formula & space group & system & functional & remark & Huang–Rhys factor S for relaxation in charge state -3 from the geometry of charge state -2 \\
\hline
quartz (silicon dioxide) & P3221 & C_Si–V_O center, net spin 0 μB at charge -2 and 1 μB at charge -3, in a metastable form at charge -2 & r²SCAN & it has rearranged away from the named sites; an unsure charge correction; one vibration describes it poorly; from an extrapolated curve; such values missed their lab check & 160 \\